First-principles data

Calculations on Ba<sub>2</sub>AgInO<sub>4</sub> in P4/mmm with DFT-r2SCAN yield a shear modulus of elasticity of 27 GPa and an E-modulus of 75 GPa.
Calculations on Pr<sub>3</sub>PdPt<sub>8</sub> in R3m with DFT-r2SCAN yield a shear modulus of elasticity of 63 GPa and an E-modulus of 167 GPa.
With DFT-r2SCAN, we obtain for MgZn<sub>2</sub>S<sub>3</sub> in Cmc2<sub>1</sub> a shear modulus of elasticity of 29 GPa and an E-modulus of 76 GPa.
With DFT-r2SCAN, we obtain for Sc<sub>16</sub>O<sub>15</sub> in R-3m a shear modulus of elasticity of 99 GPa and an E-modulus of 251 GPa.
With DFT-r2SCAN, we obtain for Cu<sub>2</sub>B<sub>2</sub>Se<sub>3</sub>S in C2 a shear modulus of elasticity of 57 GPa and an E-modulus of 144 GPa.
With DFT-r2SCAN, we obtain for Y3Ni7Ge4 in C2/m a shear modulus of elasticity of 56 GPa and an E-modulus of 148 GPa.
With r2SCAN+rVV10, we obtain for Sm<sub>2</sub>Cd<sub>3</sub>Sn<sub>3</sub> in Pmmm a shear modulus of elasticity of 32 GPa and an E-modulus of 84 GPa.
With r2SCAN+rVV10, we obtain for Sn3Te4 in R-3m a shear modulus of elasticity of 10 GPa and an E-modulus of 27 GPa.
Calculations on Sc<sub>2</sub>Rh<sub>6</sub>B in Fm-3m with r2SCAN+rVV10 yield a shear modulus of elasticity of 104 GPa and an E-modulus of 270 GPa.
Calculations on Sb<sub>2</sub>TeS<sub>2</sub> in R3m with r2SCAN+rVV10 yield a shear modulus of elasticity of 21 GPa and an E-modulus of 52 GPa.
With DFT-r2SCAN, we obtain for Ba<sub>2</sub>CaSeO<sub>6</sub> in Fm-3m a shear modulus of elasticity of 75 GPa and an E-modulus of 187 GPa.
Calculations on HfTi3Sb2 in I4mm with DFT-r2SCAN yield a shear modulus of elasticity of 38 GPa and an E-modulus of 102 GPa.
Calculations on In3Te4 in P-3m1 with r2SCAN+rVV10 yield a shear modulus of elasticity of 6 GPa and an E-modulus of 18 GPa.
Calculations on (H<sub>3</sub>O)<sub>4</sub>HfWF<sub>12</sub> in C2/m with r2SCAN+rVV10 yield a shear modulus of elasticity of 9 GPa and an E-modulus of 21 GPa.
With DFT-r2SCAN, we obtain for BeZnSn<sub>2</sub>As<sub>4</sub> in I-4 a shear modulus of elasticity of 41 GPa and an E-modulus of 101 GPa.
Calculations on CaB<sub>2</sub>C<sub>2</sub> in I4/mcm with r2SCAN+rVV10 yield a shear modulus of elasticity of 105 GPa and an E-modulus of 254 GPa.